3R-NbSe₂ by r2SCAN+rVV10 → shear modulus 26 GPa, Young's modulus 66 GPa
Pd(SeO₃)₂ [P2₁/c, monoclinic] by r2SCAN+rVV10 → shear modulus 25 GPa, Young's modulus 62 GPa
PrIrH₆ [R3̄m, rhombohedral] by r²SCAN → shear modulus 49 GPa, Young's modulus 121 GPa
TiFe₃Co₂N [P4/mmm, tetragonal] by r²SCAN → shear modulus 106 GPa, Young's modulus 271 GPa
YNi₄In [Cmmm, orthorhombic] by r²SCAN → shear modulus 62 GPa, Young's modulus 163 GPa
zincblende LiF by r²SCAN → shear modulus 22 GPa, Young's modulus 58 GPa [experiment: LiF (NaCl structure, Fm-3m): shear modulus = 48.82 GPa (polycrystal, 298 K, Voigt-Reuss-Hill average of single-crystal constants, from single-crystal elastic constants); LiF (cubic, Fm-3m): Young's modulus = 116 GPa (polycrystal, 293 K, isotropic average from single-crystal data)]
TlSbTeO₆ [P3̄1c, trigonal] by r²SCAN → shear modulus 27 GPa, Young's modulus 70 GPa
K₃Fe₂Co₁₀As₃₆ [P3̄, trigonal] by r²SCAN → shear modulus 97 GPa, Young's modulus 230 GPa